DFT results

| Formula | Symmetry | Case | Functional | Result |
|---|---|---|---|---|
| SrCa5O6 | C2/m, #12 | (001) plane strained biaxially by -1.5%, remaining dimensions unchanged | N12 | E(ε) − E(0) 6.242 meV atom⁻¹; direction-averaged in-plane stress σip (positive for tension) -4.375 GPa |
| ScTl2InCl6 | R3, #146 | uniaxial [1-100] strain of +3%, laterally clamped | LC-ωPBE | theoretical lowest direct band-gap energy E_dir 8.741 eV |
| Ir2Rh2Cu | Cm, #8 | pressurized to 5 GPa | DFT (r2SCAN) | atomic volume 13 A^3/atom |
| Ag6In | C2/m, #12 | using the Ag6Al cell parameters | hybrid DFT (HSE06) | average DOS within approximately ±0.2 eV of the Fermi level 0.228 states/eV per atom |